Simulation summary

Crystal & Case & Theory & Remark & Segregation energy at the most stable site, relative to a substitutional site in bulk Mo (negative = favorable segregation) [eV] \\
\hline
Sn at the Σ13 (431)[$\bar{1}$11] symmetric tilt grain boundary in bcc Mo & Γ = 1/1.01 atoms/nm² & GGA-PBEsol & the same calculation in r2SCAN missed its lab check & -0.75 \\